Computed values

diamond cubic Si, Sc at a substitutional site, 0 charge state, S = 1/2, symmetry close to Cs
functional: PBEsol on HSE06 geometries
remark: sensitive to the k-mesh
N↑ − N↓ summed over all Sc atoms: 0.14 electrons
N↑ − N↓ summed over all Si atoms: 0.86 electrons